{"formula": "InGaZnO4 in the amorphous state", "case": "O atom (bonded to 1 In and 2 Ga; 2.62 Å from the defect) at an O vacancy holding one H (charge +1; as H on metal; the missing O was bonded to 1 In, 1 Ga and 2 Zn; nearest metals Ga at 1.9 Å, In at 2.3 Å, Zn at 2.6 Å, Zn at 3.1 Å and In at 3.6 Å)", "xc": "LAK on r2SCAN geometries", "remark": "such values missed their lab check; a learned potential made the glass; includes a lasting rearrangement of the glass", "quadrupole coupling C_Q of ¹⁷O [MHz]": 4.45}